Calculated properties

## K2Pb2Ge2O7 in P-3, trigonal
r2SCAN+SOC results
spin splitting ΔEVB: 0.00 meV
valence-band linear Rashba/Dresselhaus spin-splitting coefficient: 0.00 eV Å
spin-orbit-induced spin splitting in the conduction band: 0.00 meV
conduction band spin splitting parameter αc: 0.00 eV Å

## LiTlZrF6 in P-31c, trigonal
r2SCAN+SOC results
spin splitting ΔEVB: 0.00 meV
valence-band linear Rashba/Dresselhaus spin-splitting coefficient: 0.00 eV Å
spin-orbit-induced spin splitting in the conduction band: 0.00 meV
conduction band spin splitting parameter αc: 0.00 eV Å

## Cu4ZrSe4 in I-42m, tetragonal
r2SCAN+SOC results
spin splitting ΔEVB: 0.00 meV
spin-orbit-induced spin splitting in the conduction band: 0.00 meV

## C7H12Cl2O in P-1
r2SCAN+SOC results
spin splitting ΔEVB: 0.00 meV
valence-band linear Rashba/Dresselhaus spin-splitting coefficient: 0.00 eV Å
spin-orbit-induced spin splitting in the conduction band: 0.00 meV
conduction band spin splitting parameter αc: 0.00 eV Å

## CsYP2Se4S3 in C2
r2SCAN+SOC results
spin splitting ΔEVB: 61 meV
spin-orbit-induced spin splitting in the conduction band: 5 meV
conduction band spin splitting parameter αc: 0.18 eV Å

## Li2BaSbH in Cmcm
r2SCAN+SOC results
spin splitting ΔEVB: 0.00 meV
valence-band linear Rashba/Dresselhaus spin-splitting coefficient: 0.00 eV Å
spin-orbit-induced spin splitting in the conduction band: 0.00 meV
conduction band spin splitting parameter αc: 0.00 eV Å

## KNaBeBr4 in P21/m, monoclinic
r2SCAN+SOC results
spin splitting ΔEVB: 0.00 meV
valence-band linear Rashba/Dresselhaus spin-splitting coefficient: 0.00 eV Å
spin-orbit-induced spin splitting in the conduction band: 0.00 meV
conduction band spin splitting parameter αc: 0.00 eV Å

## KMgAsSe3 in P21/m, monoclinic
r2SCAN+SOC results
spin splitting ΔEVB: 0.00 meV
valence-band linear Rashba/Dresselhaus spin-splitting coefficient: 0.00 eV Å
spin-orbit-induced spin splitting in the conduction band: 0.00 meV
conduction band spin splitting parameter αc: 0.00 eV Å

## La2YCuTe5 in Cmc21, orthorhombic
r2SCAN+SOC results
spin splitting ΔEVB: 7 meV
valence-band linear Rashba/Dresselhaus spin-splitting coefficient: 0.36 eV Å
spin-orbit-induced spin splitting in the conduction band: 5 meV
conduction band spin splitting parameter αc: 0.18 eV Å

## KSbS3 in P21, monoclinic
r2SCAN+SOC results
spin splitting ΔEVB: 0.00 meV
valence-band linear Rashba/Dresselhaus spin-splitting coefficient: 0.14 eV Å
spin-orbit-induced spin splitting in the conduction band: 75 meV
conduction band spin splitting parameter αc: 0.76 eV Å

## K2LiInP2 in Ibam, orthorhombic
r2SCAN+SOC results
spin splitting ΔEVB: 0.00 meV
valence-band linear Rashba/Dresselhaus spin-splitting coefficient: 0.00 eV Å
spin-orbit-induced spin splitting in the conduction band: 0.00 meV
conduction band spin splitting parameter αc: 0.00 eV Å

## C14H13N5OZn in P-1, triclinic
r2SCAN+SOC results
spin splitting ΔEVB: 0.00 meV
valence-band linear Rashba/Dresselhaus spin-splitting coefficient: 0.00 eV Å
spin-orbit-induced spin splitting in the conduction band: 0.00 meV
conduction band spin splitting parameter αc: 0.00 eV Å

## C10H12N2O7 in P1
r2SCAN+SOC results
spin splitting ΔEVB: 0.00 meV
spin-orbit-induced spin splitting in the conduction band: 0.00 meV

## LiAsF6·3H2O in P63mc, hexagonal
r2SCAN+SOC results
spin splitting ΔEVB: 0.00 meV
spin-orbit-induced spin splitting in the conduction band: 0.00 meV

## ScTaSi2O8 in I-4m2
r2SCAN+SOC results
spin splitting ΔEVB: 0.00 meV
spin-orbit-induced spin splitting in the conduction band: 38 meV
conduction band spin splitting parameter αc: 0.17 eV Å

## Cs3ZnBr5 in I4/mcm, tetragonal
r2SCAN+SOC results
spin splitting ΔEVB: 0.00 meV
valence-band linear Rashba/Dresselhaus spin-splitting coefficient: 0.00 eV Å
spin-orbit-induced spin splitting in the conduction band: 0.00 meV
conduction band spin splitting parameter αc: 0.00 eV Å

## C12H8O4 in P-1, triclinic
r2SCAN+SOC results
spin splitting ΔEVB: 0.00 meV
valence-band linear Rashba/Dresselhaus spin-splitting coefficient: 0.00 eV Å
spin-orbit-induced spin splitting in the conduction band: 0.00 meV
conduction band spin splitting parameter αc: 0.00 eV Å

## LiAcHf2N4 in Cmcm, orthorhombic
r2SCAN+SOC results
spin splitting ΔEVB: 0.00 meV
valence-band linear Rashba/Dresselhaus spin-splitting coefficient: 0.00 eV Å
spin-orbit-induced spin splitting in the conduction band: 0.00 meV
conduction band spin splitting parameter αc: 0.00 eV Å

## GaTaO4 in Pbcn, orthorhombic
r2SCAN+SOC results
spin splitting ΔEVB: 0.00 meV
valence-band linear Rashba/Dresselhaus spin-splitting coefficient: 0.00 eV Å
spin-orbit-induced spin splitting in the conduction band: 0.00 meV
conduction band spin splitting parameter αc: 0.00 eV Å

## BaCa2MoN4 in Pbca, orthorhombic
r2SCAN+SOC results
spin splitting ΔEVB: 0.00 meV
valence-band linear Rashba/Dresselhaus spin-splitting coefficient: 0.00 eV Å
spin-orbit-induced spin splitting in the conduction band: 0.00 meV
conduction band spin splitting parameter αc: 0.00 eV Å

## ordered HgI1.5Cl0.5 in Pmm2, orthorhombic
r2SCAN+SOC results
spin splitting ΔEVB: 0.00 meV
valence-band linear Rashba/Dresselhaus spin-splitting coefficient: 0.07 eV Å
spin-orbit-induced spin splitting in the conduction band: 12 meV
conduction band spin splitting parameter αc: 0.41 eV Å

## In2HfF6 in P-3m1, trigonal
r2SCAN+SOC results
spin splitting ΔEVB: 0.00 meV
valence-band linear Rashba/Dresselhaus spin-splitting coefficient: 0.00 eV Å
spin-orbit-induced spin splitting in the conduction band: 0.00 meV
conduction band spin splitting parameter αc: 0.00 eV Å

## C2H6N8O3 in P-1, triclinic
r2SCAN+SOC results
spin splitting ΔEVB: 0.00 meV
valence-band linear Rashba/Dresselhaus spin-splitting coefficient: 0.00 eV Å
spin-orbit-induced spin splitting in the conduction band: 0.00 meV
conduction band spin splitting parameter αc: 0.00 eV Å

## C11H13N5O4 in P21, monoclinic
r2SCAN+SOC results
spin splitting ΔEVB: 0.00 meV
spin-orbit-induced spin splitting in the conduction band: 0.00 meV